Computed values

triclinic K₃ReO₂(CN)₄ (No. 2) by r2SCAN -> elastic constant (C45) 0.0 GPa, elastic constant (C46) 0.0 GPa, elastic constant (C56) 1.1 GPa
tetragonal Ba₂Sc₂O₅ (No. 123) by r2SCAN -> elastic constant (C11) 177 GPa, elastic constant (C12) 140 GPa, elastic constant (C13) 66.8 GPa, elastic constant (C33) 166 GPa, elastic constant (C44) 54.3 GPa, elastic constant (C66) 98.8 GPa